Simulation summary

Formula & Space group & System & Functional & Adsorption energy of CO in the random phase approximation [eV] \\
\hline
AgPt3 & R-3m, No. 166 & (0001) facet, sites: 2 & RPA, on RPBE's structures & 0.06 \\